Simulation summary

DFT (PBE) gives Co2NiSi6 (space group P-3m1) a unit-cell edge length a of 3.791 Å and a c-axis length of 9.349 Å. DFT (PBEsol) gives Zn substituting for Cu in CuP2 (space group P21/c) (1 in 8) a unit-cell edge length a of 5.778 Å, a b lattice parameter of 4.799 Å, a c-axis length of 7.420 Å, an average bond length at the dopant site (5 nearest neighbors) of 2.422 Å and an atomic volume change ΔΩ/Ω0 of 1.097 %. DFT (PBEsol) predicts that a B_C center (site 1 of 5) in 15R-carborundum (substituted fraction x = 1/20) has a unit-cell edge length a of 3.086 Å, a c-axis length of 38.06 Å, an average bond length at the dopant site (4 nearest neighbors) of 1.947 Å and an atomic volume change ΔΩ/Ω0 of 1.087 %. DFT (PBEsol) gives a S_P center in gallium monophosphide (substituted fraction x = 1/16) a unit-cell edge length a of 5.440 Å, an average bond length at the dopant site (4 nearest neighbors) of 2.434 Å and an atomic volume change ΔΩ/Ω0 of 0.282 %.